Computed values

SnTiO₃, neutral V(Ti) center in a sheet, 30 atoms per supercell; r2SCAN; net spin moment of the cell 2 μB; largest spin moment on one atom 0.326 μB
zinc-blende BP in F4̄3m, Cd(B) center, substituted fraction x = 1/27; HSE06 (remark: doubtful); net spin moment of the cell 0.250 μB; largest spin moment on one atom 0.024 μB